Calculated properties

amorphous In-Ga-O with In:Ga = 3:1, O atom (bonded to 3 In; to 4 In without the defect; 2.14 Å from the defect) at interstitial H (charge -1; as a hydroxyl; nearest metals In at 2.5 Å, In at 2.5 Å, In at 2.8 Å, In at 3.0 Å and In at 3.3 Å) by HSE06 on r2SCAN geometries (remark: such values missed their lab check; a learned potential made the glass; it may ionize in a larger cell; metals trap two of the electrons, and in HSE06 such forms are almost never as stable as charge +1; includes a lasting rearrangement of the glass) → quadrupole coupling C_Q of ¹⁷O 4.30 MHz